crystal, system, theory, remark, W-H bond distance [Å], lower end of the W–W bond-length range [Å], longest W–W bond [Å], length of the W-C bond to the adsorbed species [Å], length of the W-Hf bond to the adsorbed species [Å]
clean W(110) surface, "surface W atom (bonded to H and 10 W, and to C and Hf of the adsorbate; 0.1 Å above the adsorbate-free surface's top heavy atom) beside reacted HfCp2Cl2 (split into C10H9ClHf (on W), H (on W) and Cl (on W)), adsorbed at an areal density of 0.88/nm²", r²SCAN+rVV10, other products may be lower, 1.86, 2.68, 3.27, 2.37, 2.98